First-principles data

DD-RSH-CAM predicts that Mg at the Al position ($\mathrm{Mg_{Al}}$) in rhombohedral perovskite lanthanum aluminate (remark: a lower state may be missing; a further charge may be stable; this method missed its lab check) has a most positive stable charge state of 1 e and a lower limit of the stable charge states of -1 e.
r2SCAN with HSE06 band edges predicts that Ru at the Ga position ($\mathrm{Ru_{Ga}}$) in ordered Ga$_{0.75}$Al$_{0.25}$P in P$\bar{4}$3m, #215 (ordered alloy) has a most positive stable charge state of 1 e.
DD-RSH-CAM gives interstitial Au in γ-InSe in R3m (remark: a lower state may be missing; a further charge may be stable; this method missed its lab check) a most positive stable charge state of 1 e and a lower limit of the stable charge states of -1 e.
HSE06 predicts that Ir at the In position ($\mathrm{Ir_{In}}$) in ordered In$_{0.5}$Al$_{0.5}$P in P$\bar{4}$m2, #115 (remark: a charge may not be stable) has a most positive stable charge state of 2 e and a lower limit of the stable charge states of -2 e.
HSE06 gives Br on N's site in Si2CN4 in Aea2 (on the 8b site with 1 C neighbours at a mean 1.21 Å) (remark: a further charge may be stable) a most positive stable charge state of 2 e and a lower limit of the stable charge states of 0.00 e.
DD-RSH-CAM gives N at the S position ($\mathrm{N_{S}}$) in zinc-blende ZnS in F$\bar{4}$3m, #216 (remark: a lower state may be missing; a further charge may be stable; this method missed its lab check) a most positive stable charge state of 2 e and a lower limit of the stable charge states of -1 e.
HSE06 predicts that an Ag interstitial ($\mathrm{Ag_{i}}$) in cubic strontium titanate in Pm$\bar{3}$m, #221 (remark: a further charge may be stable; a lower state may be missing; this method missed its lab check) has a most positive stable charge state of 3 e and a lower limit of the stable charge states of 0.00 e.
HSE06 gives a Fe interstitial ($\mathrm{Fe_{i}}$) in Al$_{7}$BN$_{8}$ in Cm, #8 (ordered alloy) (remark: a lower state may be missing; this method missed its lab check) a most positive stable charge state of 3 e.
r2SCAN with HSE06 band edges predicts that Se on O's site in HfSiO4 in I41/amd (remark: a further charge may be stable) has a most positive stable charge state of 6 e and a lower limit of the stable charge states of -2 e.
r2SCAN+rVV10 with HSE06 band edges gives Zr at the Al position ($\mathrm{Zr_{Al}}$) in ordered AlSb$_{0.5}$As$_{0.5}$ in P$\bar{4}$m2, #115 (ordered alloy) (remark: a further charge may be stable; this method missed its lab check) a most positive stable charge state of 1 e and a lower limit of the stable charge states of 0.00 e.
DD-RSH-CAM gives As at the Te position ($\mathrm{As_{Te}}$) in BiSbTe$_{3}$ in P2/m, #10 (ordered alloy, 2n site with mixed 1 Sb / 2 Bi coordination, mean neighbour distance 3.04 Å) (remark: this method missed its lab check) a most positive stable charge state of 0.00 e and a lower limit of the stable charge states of -1 e.
DD-RSH-CAM gives Pb at the Zn position ($\mathrm{Pb_{Zn}}$) in zinc telluride (remark: a further charge may be stable) a most positive stable charge state of 2 e.